Computed values

r2SCAN run on chalcopyrite ZnGeP2 in I-42d finished: softest optical mode frequency at q = 0 (negative if unstable) = 101.6 cm^-1, average high-frequency dielectric constant = 10.55, directionally averaged long-wavelength refractive index = 3.248; vs expt.: electronic permittivity 10.07 (chalcopyrite), refractive index 3.1 (chalcopyrite, mid-infrared)